Calculated properties

DFT-r2SCAN gives V4Ir in C2/m, monoclinic a mean distance from the Ir site to its 14 nearest neighbours of 2.769 Å.